HISS predicts that a (010) slab of Ru2AgCu3 in No. 38 (film thickness 5.0 Å) has a theoretical bandgap energy of 0.00 eV. DD-r2SCANH predicts that K3NaH4S4 in P1 has a theoretical bandgap energy of 6.11 eV. DFT-HSE06 gives CsNaTlSb in No. 160 a theoretical bandgap energy of 0.79 eV. DFT-r2SCAN gives a (100) slab of Ga3AlBAs5 in No. 44 (film thickness 5.8 Å) a theoretical bandgap energy of 0.00 eV. DFT (LDA) gives the (100) surface of RbBaBr3 in Pmmn (9.8 Å film) a theoretical bandgap energy of 3.62 eV. r2SCAN+rVV10 gives V3Cr2Ru in No. 123 a theoretical bandgap energy of 0.00 eV. HISS gives a (10-10) slab of ScPdP in No. 189 (film thickness 5.7 Å) a theoretical bandgap energy of 0.00 eV. DFT-HSE06 predicts that In2Al2N3P in No. 35 has a theoretical bandgap energy of 0.35 eV. DFT-HSE06 gives a (11-20) slab of SrCaZn2Sn2 in No. 156 (film thickness 7.0 Å) a theoretical bandgap energy of 0.00 eV. DFT-HSE06 predicts that the (001) surface of Pd2Au8Ag in C2/m (12.3 Å film) has a theoretical bandgap energy of 0.00 eV. HSEsol+SOC predicts that the (100) surface of HfTi2O in Cmmm (4.6 Å film) has a theoretical bandgap energy of 0.00 eV. DFT-HSE06 gives a (001) slab of CaAg4P2 in No. 136 (film thickness 4.1 Å) a theoretical bandgap energy of 1.21 eV. DFT (LDA) predicts that a (11-20) slab of RbLiGeF6 in No. 149 (film thickness 10.4 Å) has a theoretical bandgap energy of 2.62 eV. vdW-DF2 predicts that the (11-20) surface of Pb3CdSnS5 in R3m (8.2 Å film) has a theoretical bandgap energy of 1.44 eV. BEEF-vdW gives a (010) slab of Nb11Mo in No. 65 (film thickness 20.8 Å) a theoretical bandgap energy of 0.00 eV. DFT-HSE06 gives Ca2GeS4 in Fddd a theoretical bandgap energy of 3.24 eV.